| Formula | Symmetry | Case | Method | Remark | Result |
|---|---|---|---|---|---|
| monoclinic O6 Sn5 | P21/c | uniaxial [001] strain of +2.4% | rev-vdW-DF2 | - | directionally averaged hole effective mass (harmonic mean) 0.807 m_0; total energy per atom referenced to zero strain 1.876 meV per atom; uniaxial stress (tension positive) 1.527 GPa |
| tetragonal H2 K1 Li1 S2 | P-4m2 | - | r2SCAN meta-GGA | doubtful | directionally averaged hole effective mass (harmonic mean) 1.189 m_0 |
| monoclinic ZnGeO3 (zinc metagermanate) | C2/c | uniaxially strained by +3.6% along [001], zero transverse strain | DFT (PBE) | doubtful | directionally averaged hole effective mass (harmonic mean) 4.942 m_0 |
| cubic Mg1 O6 Sn2 Te1 | Fm-3m | in the MgPb2TeO6 lattice | DFT (PBEsol) | - | directionally averaged hole effective mass (harmonic mean) 0.557 m_0 |
| tetragonal Ba2 O6 Sn1 Ti1 | P4/mmm | uniaxial [110] strain of +4.5% | r2SCAN meta-GGA | doubtful | directionally averaged hole effective mass (harmonic mean) 1.175 m_0 |
| NaInO2 | R-3m | +1.6% biaxial strain in the (0001) plane | DFT (PBE) | doubtful | directionally averaged hole effective mass (harmonic mean) 2.586 m_0 |
| rhombohedral Al3 Ga1 O6 | R3 | sheared by +1.5% between the [11-20] and [1-100] axes | DFT (PBEsol) | doubtful | directionally averaged hole effective mass (harmonic mean) 1.676 m_0 |
| trigonal In2 Se1 Te1 | P3m1 | - | r2SCAN meta-GGA | - | directionally averaged hole effective mass (harmonic mean) 0.170 m_0 |
| trigonal Ga1 In1 O6 Sc2 | P-3m1 | - | r2SCAN meta-GGA | - | directionally averaged hole effective mass (harmonic mean) 0.752 m_0 |
| orthorhombic Al1 As2 Ga2 P1 | Imm2 | - | RPBE | - | directionally averaged hole effective mass (harmonic mean) 0.161 m_0 |
| y-yttrium disilicate | - | uniaxial [100] strain of +1% | revPBE | - | directionally averaged hole effective mass (harmonic mean) 4.412 m_0 |
| MoSeS | P-3m1 | -0.8% biaxial strain in the (0001) plane | GFN1-xTB (tight binding) | doubtful: it relaxed to a cell whose proportions differ from the given one's by over 8% | directionally averaged hole effective mass (harmonic mean) 1.385 m_0; total energy per atom referenced to zero strain 1.305 meV per atom; mean in-plane stress σ_∥ (positive = tensile) -1.400 GPa |
| HgCdS2 | Cm | - | DFT (PBE) | doubtful: the gap is so narrow that the bands may be inverted | directionally averaged hole effective mass (harmonic mean) 0.127 m_0 |
| tetragonal F2 Na4 S2 Sr1 | P4/mmm | - | DFT-LDA | doubtful | directionally averaged hole effective mass (harmonic mean) 1.744 m_0 |
| Li2ZrWO6 | P4/m | - | r2SCAN+rVV10 | doubtful | directionally averaged hole effective mass (harmonic mean) 1.780 m_0 |
| monoclinic Al3 In2 N8 Sc3 | C2/m | sheared by +2.25% between the [100] and [010] axes | DFT (PBEsol) | doubtful: the differences between the cells may be largely numerical noise or rounding | directionally averaged hole effective mass (harmonic mean) 0.503 m_0 |
| tetragonal Br2 Cl1 Cs1 Pb1 | P4/mmm | - | WC | - | directionally averaged hole effective mass (harmonic mean) 0.121 m_0 |
| hexagonal Be3 Na2 S4 | P-6m2 | +1.2% equibiaxial strain in (0001) | rSCAN | doubtful | directionally averaged hole effective mass (harmonic mean) 0.767 m_0 |
| monoclinic Pb4 S1 Se1 Te2 | Pm | - | rev-vdW-DF2 | doubtful | directionally averaged hole effective mass (harmonic mean) 0.145 m_0 |
| orthorhombic Al1 B2 N3 | Cmc21 | (010)-plane biaxial strain: +1.6%, cell clamped out of plane | r2SCAN meta-GGA | - | directionally averaged hole effective mass (harmonic mean) 0.971 m_0; total energy per atom referenced to zero strain 6.929 meV per atom; mean in-plane stress σ_∥ (positive = tensile) 9.884 GPa |
| rhombohedral Cd1 Mn1 Se1 Te1 | R3m | uniaxial [0001] strain of -1% | DFT (PBEsol) | not the ground state | directionally averaged hole effective mass (harmonic mean) 0.127 m_0; maximum site-projected spin moment 4.236 μB; total energy per atom referenced to zero strain 0.463 meV per atom; uniaxial stress (tension positive) -0.446 GPa |
| hexagonal InGaO3 | - | -4.5% equibiaxial strain in (11-20) | DFT-LDA | - | directionally averaged hole effective mass (harmonic mean) 1.557 m_0; mean in-plane stress σ_∥ (positive = tensile) -11.78 GPa |
| orthorhombic Al4 As2 Ga1 P3 | Imm2 | +3% equibiaxial strain in (001) | DFT (PBE) | - | directionally averaged hole effective mass (harmonic mean) 0.254 m_0; total energy per atom referenced to zero strain 13.70 meV per atom; mean in-plane stress σ_∥ (positive = tensile) 3.266 GPa |
| monoclinic As1 F4 Li1 | C2/m | - | PBE+D3(BJ) | doubtful | directionally averaged hole effective mass (harmonic mean) 4.228 m_0 |